triclinic Ag31Pb2Cu16O4(PO4)15 (P1, No. 1) / r2SCAN, without spin-orbit coupling, averaged at 300 K, over all directions / avg. mh*: 11.93 m_e
monoclinic Ba2Ru3O10 (C2/m, No. 12) / r²SCAN / theoretical density: 6.29 g/cm³ / energy relative to the most stable decomposition products: 24 meV per atom / atomisation energy per atom: 5.13 eV atom⁻¹ / D(EF): 0.32 per eV per atom